Computed values

the reaction SiOC(CH3)(CHC(CH3)(O))* → acac* + Si* on Ru(0001), acac: acetylacetonate by optB88-vdW//rev-vdW-DF2 (remark: not checked against measurements) → reaction energy with each species adsorbed separately -0.09 eV
the reaction CH2CHCCH2* → CH2CHCCH* + H* on Mo(110) by rev-vdW-DF2 (remark: not checked against measurements) → reaction energy with each species adsorbed separately -0.73 eV